First-principles data

| formula | case | method | remark | number of unpaired electrons (q = +1) | number of unpaired electrons (q = 0) |
|---|---|---|---|---|---|
| melilite-type strontium zinc silicate | La at the Sr position (LaSr) | r²SCAN with HSE06 band edges | further charges may be stable | 0.00 | 1 |